Simulation summary

We ran DFT-r2SCAN on Te at the fcc Cu Σ9 (221)[1-10] symmetric tilt GB (one solute atom per 0.77 nm²) (remark: only its sign was checked against measurements) and found that its Rice-Wang change in work of separation per solute atom, solute left in its as-cleaved position (negative if embrittling) is -2.57 eV and its change in work of separation per area, solute retained at the site exposed by cleavage is -0.54 J m⁻².
We ran DFT-r2SCAN on S-doped Σ13 (510)[001] symmetric tilt grain boundary in bcc Mo (one solute atom per 0.76 nm²) (remark: only its sign was checked against measurements) and found that its solute-induced change in the work of separation per solute atom in the Rice-Wang model, lowest-energy site on either fracture surface (negative = embrittling) is -2.14 eV and its ΔW_sep per unit area with the solute on its preferred fracture surface, at the most stable site is -0.45 J m⁻².